Computed values

With r²SCAN, we obtain for LaBe [Pm-3m] a calculated bandgap of 0.0 eV.